Calculated properties

We ran r²SCAN+rVV10 on initially bare 4H-SiC(11-20), after adsorbing 0.9 S per nm² (1.07 nm² cell) and found that its mean Bader charge (added S bonded to 1 C and 1 Si) is -0.48 e, its mean S-Si bond length (added S bonded to 1 C and 1 Si) is 2.391 Å and its mean S-C bond length (added S bonded to 1 C and 1 Si) is 1.829 Å.
When hydroxylated monoclinic ZrO2(001), with 7.5 bridging OH per nm², after replacing 0.9 OH per nm² by Cl (1.07 nm^2 surface supercell) is calculated with r²SCAN+rVV10, the mean Bader charge (added Cl bonded to 2 Zr) is -0.70 e and the mean Cl-Zr bond length (added Cl bonded to 2 Zr) is 2.664 Å.
We ran r²SCAN+rVV10 on initially bare GaN(10-10), after replacing 2 N by 3 O at 2.0 places per nm² (0.99 nm^2 surface supercell) and found that its mean Bader charge (added O bonded to 3 Ga) is -1.33 e and its mean O-Ga bond length (added O bonded to 3 Ga) is 1.896 Å.
We ran r²SCAN+rVV10 on fluorinated anatase TiO2(001), with 4.7 terminal F per nm², after adsorbing 0.8 HF per nm² (1.28 nm² cell) (remark: a rebuilt layer, which a real surface needn't reach) and found that its mean Bader charge (added H bonded to 1 O) is 0.63 e and its mean H-O bond length (added H bonded to 1 O) is 0.968 Å.
We ran r²SCAN+rVV10 on initially bare Ir(111), after adsorbing 11.8 O per nm² (0.76 nm² cell) (remark: a rebuilt layer, which a real surface needn't reach) and found that its mean Bader charge (added O bonded to 3 Ir) is -0.80 e and its mean O-Ir bond length (added O bonded to 3 Ir) is 2.023 Å.
When diamond(111), with one H on each top C atom, after replacing 4.6 H per nm² by Cl (0.88 nm^2 surface supercell) is calculated with r²SCAN+rVV10, the mean Bader charge (added Cl bonded to 1 C) is -0.31 e and the mean Cl-C bond length (added Cl bonded to 1 C) is 1.853 Å.
When initially bare rutile SnO2(110), after adsorbing 3.1 H per nm² (1.29 nm² cell) is calculated with r²SCAN+rVV10 (remark: a rebuilt layer, which a real surface needn't reach; electrons probably enter the slab's conduction band, so it's sensitive to the cell and method; sensitive to the slab's thickness), the mean Bader charge (added H bonded to 1 O) is 0.60 e and the mean H-O bond length (added H bonded to 1 O) is 0.968 Å.